Calculations on adsorbed Mo(CO)₆ on Mo(110) with rev-vdW-DF2 (remark: this method missed its lab check on binding energies) yield a Gibbs adsorption energy within the harmonic approximation at 200 °C and 10 Pa of -3.25 eV, a Gibbs adsorption energy within the harmonic approximation at 300 °C and 10 Pa of -2.93 eV and a Gibbs adsorption energy within the harmonic approximation at 400 °C and 10 Pa of -2.62 eV.